Simulation summary

| formula | system | theory | remark | energy barrier for polarization reversal [meV per 4-atom cell] |
|---|---|---|---|---|
| an SnS-type monolayer of SnGeSSe (Ge and S above, Sn and Se below) | uniform polarization reversal at fixed lattice | HSE06 on r²SCAN+rVV10 geometries | not checked against measurements; not at this method's own saddle | 507.41 |